Simulation summary

- diamond-cubic germanium, P-vacancy complex, at the measured lattice, charge 0, spin 1/2, about Cs symmetry, nucleus: Ge with 3 Ge at 2.47 to 2.56 Å, 3.51 Å from the atom with the most spin, mean of 2 alike: DD-PBE0 on HSE06 geometries (remark: probably depends on the cell's size; sensitive to the k-mesh; the isotropic part lacks core polarization) a_iso(⁷³Ge) -27.4 MHz, ⁷³Ge anisotropic hf coupling A_aniso (A∥ = A_iso + 2A_aniso) -1.58 MHz